[r2SCAN+rVV10] ferroelectric t-PbTiO3(001) (P4mm) between (001)-oriented platinum plates with no voltage across them, 25 cation planes thick, ending in TiO2, fcc Pt strained to fit the film, abrupt single-domain model, at the interface that the polarization points away from (remark: not checked against measurements): areal density of contacts from the film's O to the electrode's Pt = 13.3 per nm², shortest length of contacts from the film's O to the electrode's Pt = 2.07 Å, mean length of contacts from the film's O to the electrode's Pt = 2.07 Å, areal density of contacts from the film's Ti to the electrode's Pt = 26.6 per nm², shortest length of contacts from the film's Ti to the electrode's Pt = 3.05 Å, mean length of contacts from the film's Ti to the electrode's Pt = 3.05 Å